Computed values

[r²SCAN+rVV10 with HSE06 band edges] Pca21 HfO2(110) on I4/mcm CsN3(112): E_v(HfO2) - E_v(CsN3) = -0.05 eV, E_c(HfO2) - E_c(CsN3) = 0.58 eV
[r²SCAN+rVV10 with dielectric-dependent hybrid r²SCAN band edges] cubic ZnSe(110) on a cubic Ge(110) substrate: E_v(ZnSe) - E_v(Ge) = -1.74 eV [observed: the interface of Ge with ZnSe: valence band offset = 1.4 eV (Ge's edge is the higher, average of several measurements, amorphous and crystalline Ge, photoemission)]
[r²SCAN+rVV10] LaB6(111) covered by Ni(111): interfacial separation = 1.57 Å
[r²SCAN+rVV10] Mo(110) on Ti-ended PbTiO3(100) (tetragonal perovskite structure): interfacial separation = 1.71 Å